Computed values

At the isotropic Eliashberg theory in r2SCAN level, HfNb5 (P-3m1) shows an isotropic Eliashberg Tc of 19.3 K.